Calculated properties

Task: estimate the DFT (r2SCAN) result for MnCo₄Ga₃ (space group Pmmm, no. 47).
Answer: electrons per atom (filled shells, Mn 3d) 5.7, band centre from the Fermi level (filled shells, Mn 3d) -2.38 eV, electrons per atom (filled shells, Co 3d) 8.0, band centre from the Fermi level (filled shells, Co 3d) -1.84 eV, electrons per atom (filled shells, Ga 4s) 1.1 and band centre from the Fermi level (filled shells, Ga 4s) -7.59 eV

Q: What does r2SCAN+rVV10 give for CdGa₂Br₂Cl₂ (space group C2/m, no. 12)?
A: The electrons per atom (filled shells, Cd 4d) is 10, the band centre from the valence band top (filled shells, Cd 4d) is -7.77 eV, the electrons per atom (filled shells, Ga 4s) is 1.9, the band centre from the valence band top (filled shells, Ga 4s) is -2.72 eV, the electrons per atom (filled shells, Ga 4p) is 0.9 and the electrons per atom (filled shells, Br 4p) is 5.5.

Task: estimate the DFT (r2SCAN) result for Hf4Mn3Ni (space group P2/m).
Answer: electrons per atom (filled shells, Hf 5d) 3.2, band centre from the Fermi level (filled shells, Hf 5d) -2.13 eV, electrons per atom (filled shells, Mn 3d) 5.7, band centre from the Fermi level (filled shells, Mn 3d) -2.47 eV, electrons per atom (filled shells, Ni 3d) 8.8 and band centre from the Fermi level (filled shells, Ni 3d) -2.50 eV

Q: What does DFT (r2SCAN) give for YIn₂Sn (space group P4/mmm, no. 123)?
A: The electrons per atom (filled shells, Y 4d) is 2.3, the band centre from the Fermi level (filled shells, Y 4d) is -2.53 eV, the electrons per atom (filled shells, In 5s) is 1.2, the band centre from the Fermi level (filled shells, In 5s) is -5.46 eV, the electrons per atom (filled shells, In 5p) is 1.9 and the band centre from the Fermi level (filled shells, In 5p) is -3.41 eV.

Task: estimate the DFT (r2SCAN) result for Y₂Cu₃Al (space group Fmmm, no. 69).
Answer: electrons per atom (filled shells, Y 4d) 2.1, band centre from the Fermi level (filled shells, Y 4d) -2.18 eV, electrons per atom (filled shells, Cu 3d) 9.7, band centre from the Fermi level (filled shells, Cu 3d) -3.18 eV, electrons per atom (filled shells, Al 3p) 2.7 and band centre from the Fermi level (filled shells, Al 3p) -2.13 eV

Q: What does DFT (r2SCAN) give for Co3Si (space group Pmmn)?
A: The electrons per atom (filled shells, Co 3d) is 7.9, the band centre from the Fermi level (filled shells, Co 3d) is -2.54 eV, the electrons per atom (filled shells, Si 3p) is 3.2 and the band centre from the Fermi level (filled shells, Si 3p) is -5.04 eV.

Task: estimate the DFT (r2SCAN) result for Sc₃AuZn (space group Cmcm, no. 63).
Answer: electrons per atom (filled shells, Sc 3d) 2.0, band centre from the Fermi level (filled shells, Sc 3d) -1.62 eV, electrons per atom (filled shells, Au 5d) 9.5, band centre from the Fermi level (filled shells, Au 5d) -5.28 eV, electrons per atom (filled shells, Zn 3d) 9.9 and band centre from the Fermi level (filled shells, Zn 3d) -7.39 eV

Task: estimate the DFT (r2SCAN) result for LaAgAu (space group Pmma).
Answer: electrons per atom (filled shells, La 5d) 2.2, band centre from the Fermi level (filled shells, La 5d) -2.40 eV, electrons per atom (filled shells, La 4f) 0.2, band centre from the Fermi level (filled shells, La 4f) -2.11 eV, electrons per atom (filled shells, Ag 4d) 9.8 and band centre from the Fermi level (filled shells, Ag 4d) -4.90 eV

Task: estimate the DFT (r2SCAN) result for HfNbSn (space group P4/nmm, no. 129).
Answer: electrons per atom (filled shells, Hf 5d) 3.1, band centre from the Fermi level (filled shells, Hf 5d) -1.93 eV, electrons per atom (filled shells, Nb 4d) 4.3, band centre from the Fermi level (filled shells, Nb 4d) -2.00 eV, electrons per atom (filled shells, Sn 5s) 1.2 and band centre from the Fermi level (filled shells, Sn 5s) -8.38 eV

Q: What does r2SCAN+rVV10 give for CuAsCl (space group R-3m, no. 166)?
A: The electrons per atom (filled shells, Cu 3d) is 9.7, the band centre from the valence band top (filled shells, Cu 3d) is -1.83 eV, the electrons per atom (filled shells, As 4s) is 1.7, the band centre from the valence band top (filled shells, As 4s) is -11.79 eV, the electrons per atom (filled shells, As 4p) is 3.3 and the electrons per atom (filled shells, Cl 3p) is 5.6.

Task: estimate the DFT (r2SCAN) result for Cs₂NaRuF₆ (space group Fm-3m, no. 225).
Answer: electrons per atom (filled shells, Cs 5p) 5.9, band centre from the valence band top (filled shells, Cs 5p) -7.70 eV, electrons per atom (filled shells, Ru 4d) 6.1, band centre from the valence band top (filled shells, Ru 4d) -2.28 eV, electrons per atom (filled shells, F 2p) 5.7 and band centre from the valence band top (filled shells, F 2p) -4.95 eV

Task: estimate the DFT (r2SCAN) result for Cs₄K₃Au₃O₂ (space group Immm, no. 71).
Answer: electrons per atom (filled shells, O 2p) 5.4 and band centre from the valence band top (filled shells, O 2p) -0.77 eV

Task: estimate the DFT (r2SCAN) result for CdZnSeS (space group R3m, no. 160).
Answer: electrons per atom (filled shells, Cd 4d) 10, band centre from the valence band top (filled shells, Cd 4d) -8.08 eV, electrons per atom (filled shells, Zn 3d) 10, band centre from the valence band top (filled shells, Zn 3d) -6.67 eV, electrons per atom (filled shells, Se 4p) 5.2 and band centre from the valence band top (filled shells, Se 4p) -2.21 eV

Q: What does r2SCAN+rVV10 give for Ag₄SiTe₅ (space group I4, no. 79)?
A: The electrons per atom (filled shells, Ag 4d) is 9.8, the band centre from the Fermi level (filled shells, Ag 4d) is -4.51 eV, the electrons per atom (filled shells, Si 3p) is 2.5, the electrons per atom (filled shells, Te 5s) is 1.8, the band centre from the Fermi level (filled shells, Te 5s) is -11.42 eV and the electrons per atom (filled shells, Te 5p) is 4.4.

Q: What does r2SCAN+rVV10 give for K₂Pu₂ZrSe₆ (space group C2/m, no. 12)?
A: The electrons per atom (filled shells, K 3p) is 6.0, the band centre from the valence band top (filled shells, K 3p) is -14.33 eV, the electrons per atom (filled shells, Pu 6d) is 2.0, the electrons per atom (filled shells, Pu 5f) is 5.3, the band centre from the valence band top (filled shells, Pu 5f) is -0.88 eV and the electrons per atom (filled shells, Zr 4d) is 2.6.

Task: estimate the DFT (r2SCAN) result for Gd₃BiO₃ (space group C2/m, no. 12).
Answer: electrons per atom (filled shells, Bi 6p) 3.9, band centre from the valence band top (filled shells, Bi 6p) -2.32 eV, electrons per atom (filled shells, O 2p) 4.9 and band centre from the valence band top (filled shells, O 2p) -5.52 eV